Computed values

Task: estimate the r2SCAN meta-GGA result for Sc2Al [P63/mmc].
Answer: volume 21.3 Å3/atom